Computed values

[DFT-r2SCAN] trigonal Al6 Fe1 Li1 Rh4 (#164): volume = 13.2 Å3/atom